With PBE, we obtain for tetragonal ordered AlSb0.5As0.5 (space group P-4m2, No. 115) a minimum optical phonon frequency ω_min at the Γ point (imaginary modes negative) of 79.22 cm-1.